Cu2GeTe2S (Imm2, No. 44) was studied in DFT-r2SCAN, where its heat of formation equals -0.17 eV atom⁻¹. Sc2RuSn (F-43m) was studied in DFT-r2SCAN, where its B_0 equals 125 GPa. Within r²SCAN+rVV10, Be5PoTe4 (I-4m2, No. 119) is found to have a magnetization M of 0.00 μ_B/atom. CuAgP4 (P21) was studied in DFT-HSE06, where its theoretical minimum vertical gap between the valence and conduction bands equals 1.58 eV. Within harmonic phonons (r²SCAN, with PBEsol+U's Born charges), Ca2CuZnAl2Sb2O12 (P42/n, No. 86) is found to have a r2SCAN wavenumber of the lowest Γ-point optical phonon (negative when imaginary) of 107 cm-1, an ω_max(Γ) (r2SCAN, no LO-TO splitting) of 746 cm-1, a r2SCAN minimum phonon frequency ω_min over cell-doubling modes (< 0 if imaginary) of 88 cm-1, a phonon ω_min (r2SCAN, negative if imaginary, else 0) of 0 cm-1, a highest lattice vibrational frequency from the r2SCAN meta-GGA of 775 cm-1 and an average phonon frequency (r2SCAN) of 389 cm-1. Within HSE06+D3, CsZnInAs2 (Pnma) is found to have a magnetization M of 0.00 μ_B/atom. WMoO6 (P-1) was studied in DFT-r2SCAN, where its B_0 equals 39 GPa. Within DFT-HSE06, FeRuSi2 (P21, No. 4) is found to have a theoretical minimum vertical gap between the valence and conduction bands of 0.57 eV. In2TeSe4 (C2/m, No. 12) was studied in r²SCAN+rVV10, where its theoretical density equals 5.55 g/cc, its E_compound − E_competing phases equals 16 meV atom⁻¹ and its E_coh equals 3.12 eV atom⁻¹. indium antimonate (InSbO4) (P21/c, No. 14) was studied in DFT-HSE06, where its theoretical minimum vertical gap between the valence and conduction bands equals 2.74 eV. TiV2O7 (P1, No. 1) was studied in r²SCAN+U, where its volume per atom equals 11.9 Å³/atom. Cu2PdO3 (Cccm, No. 66) (temperature: 300) was studied in Boltzmann equation in PET-MAD, on a structure that the potential relaxed and DFT didn't, where its coherence (tunnelling) conductivity normalised to total κ_L at 300 K (BTE, MLIP force constants) equals 2.05 %, its MLIP-BTE ratio of four-phonon to total scattering for heat-conducting modes at T = 300 K equals 9.3 %, its phonon mean-free-path at a normalised accumulated thermal conductivity of 0.5 at 300 K (Peierls–Boltzmann equation, ML interatomic potential) equals 85.0 nm, its a-axis lattice thermal conductivity at 300 K (BTE, machine-learned potential) equals 32.43 W/m-K, its lattice thermal conductivity along the b axis at 300 K from the Boltzmann transport equation with a machine-learning potential equals 23.19 W/m-K and its c-axis lattice thermal conductivity at 300 K from the Boltzmann transport equation with a machine-learned potential equals 28.99 W/m-K.